When an isolated neutral Os–Ir atom pair (Φ = V/V_C, with V_C the bare-nucleus Coulomb repulsion, lowest electronic state found) is calculated with scalar-relativistic r2SCAN (remark: not checked against measurements; lacks spin-orbit coupling, which matters here), the screening function at r = 1.8 Å is -5.15e-06 and the screening function at r = 2 Å is -9.07e-05.

When an isolated neutral Lu–Pb atom pair (Φ = V/V_C, with V_C the bare-nucleus Coulomb repulsion, lowest electronic state found) is calculated with scalar-relativistic r2SCAN (remark: not checked against measurements; lacks spin-orbit coupling, which matters here), the screening function at r = 2 Å is 0.000111, the screening function at r = 2.2 Å is 2.25e-05, the screening function at r = 2.4 Å is -2.7e-05 and the screening function at r = 2.6 Å is -5.31e-05.